Q: What does LDA give for the strontium scandium tin silicide SrScSn2Si2 [Amm2] (-0.5% biaxial strain in the (001) plane) (remark: doubtful)?
A: The E(ε) − E(0) is 0.438 meV atom⁻¹.

Task: estimate the WC result for NbMoS4 [P-6m2] (+3% biaxial strain in the (0001) plane, other dimensions held) (remark: doubtful: it includes the strain energy of another functional's geometry).
Answer: E(ε) − E(0) 24.03 meV atom⁻¹

Q: What does GFN1-xTB (tight binding) give for Co3NiGeSi3 [R3] (+0.75% shear strain between [11-20] and [1-100])?
A: The E(ε) − E(0) is 0.141 meV atom⁻¹ and the τ_shear is 0.494 GPa.

Q: What does PET-OMat-S (machine-learned potential) give for Cu3Au-type MnNi3 (-0.5% biaxial strain in the (111) plane)?
A: The E(ε) − E(0) is 0.718 meV atom⁻¹ and the direction-averaged in-plane stress σip (positive for tension) is -2.066 GPa.

Task: estimate the PBE+D3(BJ) result for the titanium tin sulfide TiSnS4 [P3m1] (-1% biaxial strain in the (0001) plane).
Answer: E(ε) − E(0) 2.320 meV atom⁻¹ and direction-averaged in-plane stress σip (positive for tension) -1.697 GPa

Task: estimate the PBEsol result for Ge5Si [Imm2] (+1.5% biaxial strain in the (001) plane, other dimensions held).
Answer: E(ε) − E(0) 5.124 meV atom⁻¹ and direction-averaged in-plane stress σip (positive for tension) 2.372 GPa

Q: What does PET-OMat-S (machine-learned potential) give for CrNbCN [R3m] (+4.5% shear strain between [11-20] and [1-100])?
A: The E(ε) − E(0) is 8.806 meV atom⁻¹ and the τ_shear is 6.157 GPa.

Q: What does r2SCAN+D3(BJ)-ATM give for delta-gallium selenide [P63mc] (-2.4% biaxial strain in the (0001) plane)?
A: The E(ε) − E(0) is 11.75 meV atom⁻¹ and the direction-averaged in-plane stress σip (positive for tension) is -3.303 GPa.

Task: estimate the MACE-MPA-0 (machine-learned potential) result for MgZn3S2Se2 [P3m1] (-1.5% uniaxial strain along [0001]).
Answer: E(ε) − E(0) 1.489 meV atom⁻¹ and uniaxial stress σ (positive in tension) -1.382 GPa

Task: estimate the LDA result for the ruthenium tungsten oxide RuWO5 [Amm2] (+1.5% biaxial strain in the (100) plane) (remark: doubtful: it includes the strain energy of another functional's geometry).
Answer: E(ε) − E(0) 16.15 meV atom⁻¹

Task: estimate the MACE-MPA-0 (machine-learned potential) result for the lanthanum yttrium oxide La4Y2O9 [R3] (-1% biaxial strain in the (0001) plane).
Answer: E(ε) − E(0) 2.278 meV atom⁻¹ and direction-averaged in-plane stress σip (positive for tension) -2.356 GPa

Q: What does Stillinger-Weber (force field) give for ordered ZnSe0.5Te0.5 [R3m] (+2% uniaxial strain along [0001], other dimensions held)?
A: The E(ε) − E(0) is 3.741 meV atom⁻¹ and the uniaxial stress σ (positive in tension) is 2.312 GPa.

Task: estimate the GFN1-xTB (tight binding) result for Si5CGe4 [Imm2] (+1% biaxial strain in the (001) plane).
Answer: E(ε) − E(0) 1.658 meV atom⁻¹ and direction-averaged in-plane stress σip (positive for tension) 1.298 GPa

Task: estimate the GFN1-xTB (tight binding) result for TiMoSSe3 [P3m1] (-3% biaxial strain in the (0001) plane) (remark: doubtful: it relaxed to a cell whose proportions differ from the given one's by over 8%).
Answer: E(ε) − E(0) 15.32 meV atom⁻¹ and direction-averaged in-plane stress σip (positive for tension) -4.705 GPa

Task: estimate the PET-OMat-S (machine-learned potential) result for Ta3VO10 [Pm] (-2% uniaxial strain along [100]).
Answer: E(ε) − E(0) 6.489 meV atom⁻¹ and uniaxial stress σ (positive in tension) -8.694 GPa

Q: What does PET-MAD-S 1.6 (machine-learned potential) give for ordered Ge0.25Si0.75O2 [Immm] (-1.5% biaxial strain in the (001) plane)?
A: The E(ε) − E(0) is 9.693 meV atom⁻¹ and the direction-averaged in-plane stress σip (positive for tension) is -13.15 GPa.

Task: estimate the PBEsol result for ScAlO3 (scandium aluminate) [Cm] (+0.75% biaxial strain in the (100) plane).
Answer: E(ε) − E(0) 0.722 meV atom⁻¹ and direction-averaged in-plane stress σip (positive for tension) 1.572 GPa

Task: estimate the SCAN result for rhombohedral germanium telluride (+0.5% uniaxial strain along [11-20]).
Answer: E(ε) − E(0) 0.111 meV atom⁻¹ and uniaxial stress σ (positive in tension) 0.389 GPa

Task: estimate the PBE result for the hafnium aluminum carbide Hf5Al2C3 [R-3m] (-2.4% uniaxial strain along [11-20]).
Answer: E(ε) − E(0) 8.906 meV atom⁻¹ and uniaxial stress σ (positive in tension) -7.526 GPa

Task: estimate the PBE+D3(BJ) result for P2Se3 (diphosphorus triselenide) [P21/c] (+1.2% uniaxial strain along [100]).
Answer: E(ε) − E(0) 0.487 meV atom⁻¹ and uniaxial stress σ (positive in tension) 0.749 GPa

Q: What does PBEsol+D3 give for Al4Se3S [P3m1] (-1% biaxial strain in the (0001) plane)?
A: The E(ε) − E(0) is 1.791 meV atom⁻¹ and the direction-averaged in-plane stress σip (positive for tension) is -1.242 GPa.

Q: What does MACE-MPA-0 (machine-learned potential) give for ordered PdNiGe0.5Si1.5 [Pm] (+1.5% biaxial strain in the (001) plane, other dimensions held)?
A: The E(ε) − E(0) is 5.854 meV atom⁻¹ and the direction-averaged in-plane stress σip (positive for tension) is 4.322 GPa.

Task: estimate the SevenNet-0 (machine-learned potential) result for FeSn2 (iron distannide) [Fmmm] (+1% uniaxial strain along [001]).
Answer: E(ε) − E(0) 0.489 meV atom⁻¹ and uniaxial stress σ (positive in tension) 0.864 GPa

Q: What does EAM (force field) give for the Fe-Co compound Fe7Co [C2/m] (-1.5% uniaxial strain along [001])?
A: The E(ε) − E(0) is 2.569 meV atom⁻¹ and the uniaxial stress σ (positive in tension) is -4.845 GPa.